Calculations on MgTaPt$_2$ [Fm$\bar{3}$m, cubic] with PBEsol yield a density of 15.35 g/cc, a mean nearest-neighbour distance of 2.755 Å, a unit-cell parameter a of 6.363 Å and a Pt-site bond length averaged over the 8 nearest neighbours of 2.755 Å.